DFT results

Q: What does SevenNet-l3i5 (machine-learned potential) give for a (010)-oriented monoclinic KO3Cl surface (8.4 Å film)?
A: The E_surf is 0.2 J/m^2.

Q: What does r2SCAN give for a (11-20)-oriented HfMoCN surface (P3m1, #156) (5.9 Å film)?
A: The E_surf is 2.7 J/m^2.

Task: estimate the HSE06 result for a two-dimensional structure of Ga2SeS (P3m1, #156) (4 layers).
Answer: theoretical VBM–CBM gap 2.3 eV

Q: What does LAK give for a (100)-oriented gamma-P3N5 surface (6.5 Å film) (remark: doubtful: it includes the strain energy of another functional's geometry)?
A: The E_surf is 3.8 J/m^2.

Task: estimate the HSE06@PBE result for InGaAl2O6 (R3, #146).
Answer: theoretical VBM–CBM gap 4.8 eV

Q: What does rev-vdW-DF2 give for a (11-20)-oriented SnSiGe2 surface (P3m1, #156) (4.2 Å film, hydrogen-capped)?
A: The ionisation energy is 5.5 eV.

Task: estimate the r²SCAN+D3(BJ) result for a two-dimensional structure of HfZr2SnS8 (Cm, #8) (1 layer).
Answer: harmonic average of the effective mass of holes over crystal directions 0.411 m₀

Task: estimate the PBEsol result for a (10-10) thin film of In2BiTe3 (about 8 Å thick ({211} on the underlying cubic axes), with Y for the outermost In).
Answer: density of states within about 0.2 eV of the Fermi energy 0.337 states/eV per atom

Task: estimate the PBE+D3(BJ) result for neutral W_Mo (site 2 of 2) in NbWMo2S8 (Pmm2, #25) (24-atom cell).
Answer: density of states within about 0.4 eV of the Fermi energy 0.233 states/eV per atom

Task: estimate the PBE+D3(BJ) result for PdTiMoS6 (Cm).
Answer: avg. interlayer spacing 5.563 Å

Q: What does PBE give for Zn_Al in Mo4Al2CN (P-3m1, #164) (25% Zn)?
A: The unit-cell edge length a is 2.953 Å, the cell parameter along the c axis is 13.89 Å, the doped-site bond distance d_avg, averaged over the 12 nearest neighbours is 2.879 Å and the per-atom volume change ΔV/V0 is -0.385 %.

Q: What does MACE-MPA-0+D3(BJ) (machine-learned potential) give for MgTaNbO6 (P4_2nm, #102) (remark: without LO-TO splitting)?
A: The highest-frequency Γ mode without LO–TO splitting is 861 cm^-1.